Computed values

crystal & system & method & remark & result \\
\hline
a-HfO$_2$ slab with 6.7 surface OH per nm² & reaction Hf(NMe2)4 → HfC8H24N4(H)* (in which the surface's O-H bond parts, with what it took from the surface in brackets; Hf(NMe2)4 = tetrakis(dimethylamido)hafnium) at a full inhibitor layer of 1,2,4-triazole (bound by triazole + OH* → C2H2N3* + H2O; 4.2 per nm²), less one molecule per cell,, in-plane cell area 1.19 nm² & HSE06-D3(BJ)//r2SCAN+rVV10 & not checked against measurements; one patch of a glass that a learned potential made; other bonds change too & final-state energy with products adsorbed, relative to reactants at infinite separation -2.10 eV \\
CH$_3$CCHC* dissociation into CH$_3$C* and CHC* on the Ni/Si-terminated NiSi(111) surface & - & rev-vdW-DF2 & not checked against measurements & reaction energy E$_{rxn}$, non-interacting separate adsorbates 0.75 eV \\
W(110) with 3.5 I per nm² on its terrace & etch step *WI + *I → WI2(g) (the W is an adatom, and takes I from the terrace), 1.13 nm² cell & RPBE//r2SCAN+rVV10 & not checked against measurements; another form of the site takes a further ligand with no barrier; the open-shell product is less sure & reaction energy to the separated products 5.42 eV \\
CH$_3$OH + Cl → CH$_3$O + HCl reaction with all species adsorbed on Co(0001) & - & RPBE//rev-vdW-DF2 & not checked against measurements & reaction energy E$_{rxn}$, non-interacting separate adsorbates 1.04 eV \\
otherwise hydrogen-terminated 4H-SiC(000$\bar{1}$) surface with steps one bilayer high & reaction C2H5* → H* + C2H4(g) (β-hydride elimination; the group's β H atom goes to the Si atom that bore the alkyl) at two neighbouring atoms of a step's edge (Si-C2H5 and Si-H), in-plane supercell area 2.62 nm² & ωB97M-V//r2SCAN+rVV10 & not checked against measurements & reaction energy to the separated products 1.21 eV; reaction energy with products still adsorbed 1.04 eV; desorption energy E$_{des}$ (gaseous product) 0.17 eV \\
native oxide of tungsten, modeled as amorphous WO$_3$ with 4.1 OH per nm² & reaction OH* + EtOH → OEt* + H2O (EtOH = ethanol), in-plane cell area 1.46 nm² & rev-vdW-DF2//r2SCAN+rVV10 & not checked against measurements; one patch of a glass that a learned potential made & reaction energy to the fully separated products, referenced to the separated reactants -0.17 eV \\
CF$_3$CO* → CF$_2$CO* + F* on Ru(0001) & - & r2SCAN+rVV10//rev-vdW-DF2 & not checked against measurements & reaction energy E$_{rxn}$, non-interacting separate adsorbates -0.59 eV \\
reaction Cu(dmap)2* → Cu(CH3N(CH3)CH2C(CH3)O)(dmap)* + H* on Cu(111) & dmap: 1-dimethylamino-2-propoxide & optB88-vdW//rev-vdW-DF2 & this method puts whole depositions too far uphill & reaction energy E$_{rxn}$, non-interacting separate adsorbates 0.21 eV \\